Simulation summary

Ni2AsI (P-6m2) by DFT (LDA) => mean density of states in a window of roughly ±0.2 eV centred on E<sub>F</sub> 0.583 states/eV per atom, ⟨v<sub>F</sub>⟩ 4.195 10⁵ m/s, Hill shear modulus 22.22 GPa, aggregate Young's modulus Y (VRH) 62.33 GPa, elastic stiffness coefficient c<sub>11</sub> 161.3 GPa, elastic stiffness coefficient c<sub>12</sub> 107.8 GPa